Computed values

When Ti$_3$Cu$_2$ [No. 139] is calculated with optPBE-vdW, the density of states within about 0.2 eV of the Fermi energy is 1.112 states/eV per atom, the polycrystalline shear modulus in the Voigt-Reuss-Hill approximation is 51.48 GPa, the Young's modulus (Voigt–Reuss–Hill average) is 135.3 GPa, the second-order elastic constant C$_{11}$ is 166.2 GPa, the second-order elastic constant C$_{12}$ is 94.02 GPa and the second-order elastic constant C$_{13}$ is 104.3 GPa. We ran LDA on ordered Sn$_{0.125}$Si$_{0.875}$ [No. 156] (+1.2% isotropic strain within the (0001) plane) and found that its density of states within about 0.2 eV of the Fermi energy is 0.105 states/eV per atom, its elastic strain energy is 3.569 meV per atom and its avg. in-plane stress (+ = tension) is 2.259 GPa. When Rh2ZnIn [P4/mmm] (+1% biaxial strain in the (110) plane) is calculated with LDA, the density of states within about 0.2 eV of the Fermi energy is 0.339 states/eV per atom and the average Fermi velocity is 5.842 10⁵ m/s. We ran LDA on In4NAs3 [P3m1] (at 1.5 GPa) and found that its density of states within about 0.2 eV of the Fermi energy is 0.102 states/eV per atom.